* Ni4ZnAl (space group C2/m), (100) surface, 7.6 Å film: GAM density of states within about 0.2 eV of the Fermi level 1.105 states/eV per atom
* tetragonal Y10CdAg (space group I4/mmm): HSE06 computed band gap 0.0 eV
* monoclinic In4PAs3 (space group Cm), (010) slab, 10.7-Å-thick slab: HSE06 ionization potential 5.3 eV
* tetragonal Ti2TaFe (space group I4/mmm): PBEsol+DMFT largest lasting moment of a d shell in the paramagnet 0.438 μB, largest instantaneous moment of a d shell 1.742 μB, mass enhancement of the quasiparticles 1.312
* monoclinic BaRuCoO5 (space group C2/c), (110) slab, 10.4-Å-thick slab: HSE06 (remark: doubtful) magnetic moment 0.1 μB/atom
* Ti3TaCo8 (space group P-4m2): PET-OMat-S (machine-learned potential) elastic constant C44 114.4 GPa, Poisson's ratio (Hill average) 0.272
* orthorhombic Nb5Si3 (space group Fmmm), Ti_Nb (11-fold site), 1 of 20 replaced: HSE06 density of states within about 0.4 eV of the Fermi level 0.300 states/eV per atom
* trigonal Na2ThF6 (space group P-31m), (11-20) slab, 11.3-Å-thick slab: r2SCAN computed band gap 6.9 eV
* monoclinic MnCO3 (space group P2/c): TASK (remark: not the ground state) largest spin moment on one atom 4.667 μB [lab value: MnCO3 (calcite, R-3c): ordered moment = 5 μB (for Mn)]
* HfPt4S2Se8, Sb_Se (site 6 of 8) in a sheet, 1 of 16 replaced: PBEsol (remark: doubtful) work function 5.3 eV
* orthorhombic Ba2Mg4In3Ga (space group C222), Ag_In (5-fold site), 1 of 9 replaced: SOGGA density of states within about 0.4 eV of the Fermi level 0.613 states/eV per atom
* Ta2WMoSe8 (space group P-6m2), P substituting for Se (site 2 of 4), 1 in 32: rVV10 substitution energy 1.1 eV
* Nb7Rh (space group R-3m), neutral Nb vacancy (site 2 of 3), 32-atom cell, Rh-rich: PBEsol formation energy 2.6 eV
* tetragonal YScCu2O2Se2 (space group P4mm), neutral Cu_Se (site 2 of 2), cell size N_atoms = 32: RS-DDH computed widest gap near the Fermi level 0.921 eV, computed gap between filled and empty levels 0.000 eV
* alpha-V2O5 (space group Pmmn), Ga_V, 1 of 8 replaced: r2SCAN (remark: doubtful: two programs disagree under PBEsol) substitution energy 5.9 eV
* double perovskite La2CoPtO6, (010) slab, 11.6-Å-thick slab: HISS electron affinity 4.2 eV
* triclinic Nb2WMoSe8 (space group P1), neutral Vac_Nb (site 1 of 2), 24-atom supercell, elemental reference states: r²SCAN+rVV10 formation energy 5.3 eV
* AgGaTe2 (space group I-42d), Co substituting for Ga, 1 in 8: r2SCAN net spin moment of the cell 2.002 μB, largest spin moment on one atom 1.974 μB
* trigonal Ac2S2Te (space group P-3m1), (11-20) slab, 4.8-Å-thick slab: r2SCAN electron affinity 2.4 eV
* monoclinic La2Fe2Al2C (space group C2/m), (010) slab, 6.3-Å-thick slab: LDA work function 3.8 eV
* monoclinic BaZrWN4 (space group P2_1/m), neutral W_Zr, 28-atom supercell, elemental reference states: PBEsol formation energy 4.5 eV
* triclinic Pd5Bi2 (space group P-1), neutral Vac_Pd (site 1 of 4), cell size N_atoms = 28: r2SCAN mean outward shift of the defect site's first shell of neighbours -0.032 Å, largest shift of a host atom 0.089 Å
* monoclinic CaMgF4 (space group C2/c), (110) slab, 9.6-Å-thick slab: HSE06 computed band gap 7.9 eV
* 2H-BaNiO3: LDA computed band gap 1.1 eV